tetragonal Zr₂NbRh (P4/mmm) / SCAN / calculated E_gap 0.00 eV
rhombohedral AuSn₂Sb (R-3m), biaxially strained by +3% in the (0001) plane / DFT-HSE06 / calculated E_gap 0.00 eV
rhombohedral InScAl₃N₅ (R3m) / AM05 / calculated E_gap 1.60 eV
trigonal BaMgPH (P3m1) / DFT-HSE06 / calculated E_gap 2.61 eV